Simulation summary

Formula; Symmetry; Case; Functional; Calculated band gap E_g [eV]
Hf3SSe5; Cm, monoclinic; atomically thin sheet, 2-layer stack; HSE06@PBE; 1.27